Computed values

* the product complex of the gas-phase ligand exchange SiCl(CH3)3 + AlH3 → SiH(CH3)3 + AlH2Cl, singlet: r2SCAN-D4//ωB97X-D3(BJ) (remark: not checked against measurements) ΔH(298 K) relative to separated reactants -99.1 kJ mol⁻¹
* an intermediate of the gas-phase ligand exchange Cu(dmap)2 + BH3 → CuH(dmap) + BH2OCH(CH2N(CH3)2)(CH3), doublet, with both the old and the new bonds; dmap: 1-dimethylamino-2-propoxide: PW6B95-D3(BJ)//ωB97X-D3(BJ) (remark: not checked against measurements) ΔH(298 K) relative to separated reactants -150.5 kJ mol⁻¹
* reactant complex of the gas-phase oxidative addition Rh(MeCp) + NH3 → RhH(MeCp)(NH2), triplet electronic state: PW6B95-D3(BJ)//ωB97X-D3(BJ) (remark: not checked against measurements) ΔH(298 K) relative to separated reactants -97.3 kJ mol⁻¹
* entrance-channel complex of the gas-phase NbI5 + AlH(CH3)2 → NbHI4 + Al(CH3)2I exchange reaction, total electron spin 0: PBE0-D3(BJ)//ωB97X-D3(BJ) (remark: not checked against measurements) ΔH(298 K) relative to separated reactants -37.3 kJ mol⁻¹
* pre-reactive complex for the silylation reaction RuF5 + SiH4 → Ru(SiH3)F4 + HF in the gas phase, quartet state: PBE0-D3(BJ)//ωB97X-D3(BJ) (remark: not checked against measurements) ΔH(298 K) relative to separated reactants -69.1 kJ mol⁻¹
* entrance-channel complex of the gas-phase IrCl3 + Si2H6 → IrHCl2 + SiH3SiH2Cl exchange reaction, triplet electronic state: ωB97M-V//ωB97X-D3(BJ) (remark: not checked against measurements; strong spin-orbit coupling is left out) ΔH(298 K) relative to separated reactants -124.6 kJ mol⁻¹
* entrance-channel complex of the gas-phase HfCl4 + SiH(CH3)3 → HfHCl3 + SiCl(CH3)3 exchange reaction, total electron spin 0: ωB97M-V//ωB97X-D3(BJ) (remark: not checked against measurements) ΔH(298 K) relative to separated reactants -31.3 kJ mol⁻¹
* reactant complex for gas-phase abstraction from YCl3 by atomic hydrogen to give YCl2 and HCl, multiplicity = 2: ωB97M-V//ωB97X-D3(BJ) (remark: not checked against measurements) ΔH(298 K) relative to separated reactants -9.9 kJ mol⁻¹
* reactant complex of the gas-phase addition Ta((CH3)3CN)(N(CH3)2)3 + N2H4 → Ta((CH3)3CNH)(N(CH3)2)3(NH2NH), total electron spin 0: r2SCAN-D4//ωB97X-D3(BJ) (remark: not checked against measurements) ΔH(298 K) relative to separated reactants -42.2 kJ mol⁻¹
* entrance-channel complex of the gas-phase TaI5 + AlCl3 → TaClI4 + AlCl2I exchange reaction, total electron spin 0: r2SCAN-D4//ωB97X-D3(BJ) (remark: not checked against measurements) ΔH(298 K) relative to separated reactants -53.5 kJ mol⁻¹
* product complex of the vapor-phase ligand redistribution TiF4 + SiH(CH3)3 → TiHF3 + SiF(CH3)3, total electron spin 0: ωB97M-V//ωB97X-D3(BJ) (remark: not checked against measurements) ΔH(298 K) relative to separated reactants -2.2 kJ mol⁻¹
* reactant complex of the gas-phase oxygen transfer Rh(acac) + N2O → RhO(acac) + N2, triplet; acac: acetylacetonate: PBE0-D3(BJ)//ωB97X-D3(BJ) (remark: not checked against measurements; a ground state's spin is unsure) ΔH(298 K) relative to separated reactants -79.6 kJ mol⁻¹